Computed values

PdRh$_{4}$Ta$_{5}$ (P4/mmm, No. 123) by GGA-PBEsol → DOS within ~0.2 eV of E$_{F}$ 0.741 states/eV per atom
Sn$_{3}$U(111) (Pm-3m, No. 221), 5.2 Å thick film by LDA (remark: not the ground state; doubtful) → DOS within ~0.2 eV of E$_{F}$ 2.889 states/eV per atom, maximum local spin moment 2.231 Bohr magnetons